compound & symmetry & system & theory & remark & surface energy γ [J/m²] \\
\hline
AgSn & I4/m & (100) surface, 15.9 Å film & r²SCAN & - & 0.58 \\
Al₃ZnBa(100) slab & I4̄m2, No. 119 & 13.4 Å thick & DFT-LDA & doubtful: it includes the strain energy of another functional's geometry & 0.98 \\
Sr2Ir2CuSi3 & Amm2 & (010) surface, 4.2 Å film & r²SCAN & - & 1.31 \\
RbAuTe & P63/mmc & (11-20) surface, 9.4 Å film & rSCAN & doubtful: it includes the strain energy of another functional's geometry & 0.20 \\